Computed values

A neutral F interstitial defect in triclinic ordered Ga0.625Al0.375P0.625As0.375 [P1] (supercell size: 32 atoms) was studied in r²SCAN, where its calculated maximum gap around the Fermi energy equals 0.764 eV and its calculated electronic gap between occupied and empty levels equals 0.000 eV.

Hf4ZnN3 [P63/mmc] was studied in r²SCAN, where its electronic density of states near the Fermi level (within about 0.4 eV) equals 0.318 states/eV per atom.

A substitutional Sn impurity at the Ta site (site 2 of 2) in tetragonal TiW3Ta2C6 [P4mm] (on 1 of 8 sublattice sites) was studied in r²SCAN, where its unit cell dimension a equals 3.112 Å, its cell length c equals 13.22 Å, its average nearest-neighbor distance at the 6-coordinate dopant site equals 2.223 Å and its volumetric strain based on volume per atom equals 0.931 %.

A (100) slab of monoclinic Co5Cr [C2/m] (t_film = 14.7 Å) was studied in r²SCAN (remark: doubtful), where its electronic density of states near the Fermi level (within about 0.2 eV) equals 0.926 states/eV per atom, its spin polarization P close to the Fermi level equals -45.37 % and its largest local spin magnetic moment μ_spin equals 2.900 μB.

A substitutional Li impurity at the Zn site in cubic ZnNi4U [F-43m] (on 1 of 4 sublattice sites) was studied in MS-PBEl, where its electronic density of states near the Fermi level (within about 0.4 eV) equals 1.321 states/eV per atom.

The (100) surface of CeRuSi3 [I4mm] (8.3 Å film) was studied in GGA-PBEsol, where its electronic density of states near the Fermi level (within about 0.2 eV) equals 1.376 states/eV per atom.

Within HSE06, a neutral vacancy on the Nb sublattice in tetragonal InNb [I4/mmm] (Nb-rich case, periodic cell with 24 atoms) (remark: doubtful: it includes the strain energy of another functional's geometry) is found to have a formation enthalpy of 1.8 eV.

Within r²SCAN, a (100) slab of tetragonal AlFe2B2 [P4/mbm] (t_film = 8.3 Å) (remark: doubtful) is found to have a surface formation energy of 2.8 J/m2.

A neutral vacancy on the Rh sublattice in cubic RhVSb [F-43m] (supercell size: 24 atoms) was studied in r²SCAN, where its electronic density of states near the Fermi level (within about 0.4 eV) equals 0.494 states/eV per atom, its spin polarization P close to the Fermi level equals 54.00 %, its total magnetic moment per cell equals 9 μB and its largest local spin magnetic moment μ_spin equals 2.377 μB.

A substitutional Si impurity at the In site in chalcopyrite In0.5Ga0.5Sb (on 1 of 8 sublattice sites) was studied in vdW-DF-C09 (remark: doubtful: it includes the strain energy of another functional's geometry), where its substitutional energy equals 1.1 eV.

Within r²SCAN, a substitutional B impurity at the Cu site in chalcopyrite copper indium sulfide [I-42d] (on 1 of 8 sublattice sites) (remark: doubtful) is found to have a substitutional energy of 3.0 eV.

monoclinic HgPdTl2Cl6 [C2/m] was studied in GGA-PBEsol, where its ΔE_f equals -0.8 eV per atom.

Within r²SCAN, a substitutional P impurity at the Se site in zinc-blende mercury selenide [F-43m] (on 1 of 27 sublattice sites) is found to have a calculated electronic gap between occupied and empty levels of 0.000 eV.

A neutral B interstitial defect in cubic Ir7Si [Fm-3m] (supercell size: 32 atoms) was studied in LDA, where its electronic density of states near the Fermi level (within about 0.4 eV) equals 0.729 states/eV per atom.

Within r²SCAN, a substitutional Fe impurity at the Cu site (site 3 of 3) in orthorhombic Cu3CoY4 [Pmm2] (on 1 of 12 sublattice sites) is found to have an electronic density of states near the Fermi level (within about 0.4 eV) of 0.832 states/eV per atom.

Within GGA-PBEsol, Be substituting for Ga in β-GaSe [P63/mmc] (1 in 16) (remark: doubtful: it includes the strain energy of another functional's geometry) is found to have a substitutional energy of 0.7 eV.

Within r²SCAN, a substitutional Ta impurity at the Hf site in tetragonal ordered MgHf0.5Zr0.5Rh2 [P4/mmm] (on 1 of 4 sublattice sites) is found to have an electronic density of states near the Fermi level (within about 0.4 eV) of 0.339 states/eV per atom.

A film, in (10-10) orientation, of Al6Cu3Sr2 (ca. 13 Å thick, in the ordered crystal's own setting, outermost Cu sites occupied by Au) was studied in HSE06, where its calculated E_g equals 0.0 eV.

Within DD-r2SCANH, Be substituting for Mg (next to 1 S and 3 Se) in MgCdSSe [Cm] (1 in 8) is found to have a calculated maximum gap around the Fermi energy of 3.360 eV and a calculated electronic gap between occupied and empty levels of 3.360 eV.

Within GGA-PBEsol, the (001) surface of CoTeO3 [Pnma] (7.9 Å film) (remark: not the ground state) is found to have a largest local spin magnetic moment μ_spin of 2.284 μB.

Within rVV10, a neutral Pt-on-Ti antisite in TiPtSTe3 [P3m1] (24-atom cell) is found to have an electronic density of states near the Fermi level (within about 0.4 eV) of 0.532 states/eV per atom and a largest local spin magnetic moment μ_spin of 0.000 μB.

A substitutional Y impurity at the Mo site (12-fold site) in tetragonal Mo3B2 [P4/mbm] (8.33% Y doping) was studied in HSE06, where its electronic density of states near the Fermi level (within about 0.4 eV) equals 0.397 states/eV per atom.

Sb2TeSe2 [C2/m] was studied in PET-OMat-S+D3(BJ) (machine-learned potential), where its bulk elastic modulus equals 35 GPa.

A substitutional F impurity at the O site (next to 2 Sn and 2 Zn) in monoclinic SnHfZn4O8 [P2/m] (on 1 of 16 sublattice sites) was studied in r²SCAN, where its substitutional energy equals 0.8 eV.

A (100) slab of tetragonal ScY2Ge2 [P4/mbm] (t_film = 7.3 Å) was studied in HISS (remark: doubtful: it includes the strain energy of another functional's geometry), where its surface formation energy equals 1.6 J/m2.

A substitutional Zn impurity at the Sn site in hexagonal SnAl5CaBa4 [P-6m2] (on 1 of 4 sublattice sites) was studied in HSE06, where its electronic density of states near the Fermi level (within about 0.4 eV) equals 0.316 states/eV per atom.

Within GGA-PBEsol, a substitutional Pb impurity at the Ag site (10-fold site) in hexagonal Ga4Ag6Ca [P-6m2] (on 1 of 18 sublattice sites) is found to have a substitutional energy of 0.6 eV.

Within r²SCAN, a neutral vacancy on the Au sublattice (site 5 of 5) in monoclinic Al3Au7La2 [P2/m] (24-atom cell, μ_i = μ_i(pure element)) is found to have a formation enthalpy of 1.1 eV.

Within vdW-DF-C09, a (110) slab of tetragonal CuPdHf [P4/mmm] (t_film = 7.1 Å) is found to have a vacuum work function of 4.1 eV.

Within LDA, a neutral vacancy on the Cu sublattice in orthorhombic CuNa2As [Cmcm] (supercell size: 32 atoms) (remark: doubtful) is found to have a total magnetic moment per cell of 0.193 μB and a largest local spin magnetic moment μ_spin of 0.058 μB.

A neutral vacancy on the Pd sublattice (next to 2 As and 2 Ge) in tetragonal Pd4La2Ge3As [P4mm] (30-atom cell, μ_i = μ_i(pure element)) was studied in HSE06 (remark: doubtful: it includes the strain energy of another functional's geometry), where its formation enthalpy equals 1.5 eV.

Within GGA-PBEsol, BaPbIn4O8 [P2/m] is found to have a V/N of 16 Å³/atom.